Computed values

reaction 8 Al(CH3CH(CH2)CH3)3(g) + TaI5(g) → Al3Ta(s) + 5 Al(CH3CH(CH2)CH3)2I(g) + 14 CH3C(CH2)CH3(g) + 7 H2(g) / ωB97M-V with measured sublimation enthalpies and rev-vdW-DF2's formation energy of the solid (remark: this method missed its lab check) / reaction enthalpy at 298 K: 5.19 eV
gaseous ScH2(OH), name: dihydrido(hydroxo)scandium / ωB97M-V//ωB97X-D3(BJ) / H 1s share of the orbital emptied by vertical ionization: 77 % / Sc 3d share of the orbital emptied by vertical ionization: 12 % / share of the orbital emptied by vertical ionization that lies outside the free atoms' occupied shells: 6 % / root-mean-square radius of the orbital emptied by vertical ionization: 1.8 Å
isolated neutral Si–Ta diatomic system, lowest potential curve found, separated-atom asymptote set to zero / scalar-relativistic MP2 (remark: not checked against measurements; lacks spin-orbit coupling, which matters here) / interaction energy (0.9 Å apart): 185.1 eV / interaction energy (1 Å apart): 117.6 eV / interaction energy (1.1 Å apart): 74.10 eV / interaction energy (1.2 Å apart): 46.83 eV / interaction energy (1.3 Å apart): 29.76 eV / interaction energy (1.5 Å apart): 11.33 eV
amorphous Ga2O3, O atom (bonded to 2 Ga; 3.16 Å from the defect) at an O vacancy (charge 0; the missing O was bonded to 4 Ga; nearest metals Ga at 1.4 Å, Ga at 2.0 Å, Ga at 2.1 Å, Ga at 2.2 Å and Ga at 3.4 Å) / r²SCAN (remark: not checked against measurements; a learned potential made the glass; with the core hole its sign may differ) / initial-state O 1s binding-energy shift (relative to its element's mean in the defect-free film): -1.07 eV / initial-state O 1s binding-energy shift (relative to the same atom without the defect): 0.01 eV